Crystal	Symmetry	Method	Unit-cell parameter a [Å]	c-axis length [Å]	Mass per unit volume [g cm⁻³]	⟨dNN⟩ [Å]
rhombohedral Ru3PtAl4	R-3m, rhombohedral	r²SCAN	4.228	20.74	9.407	2.554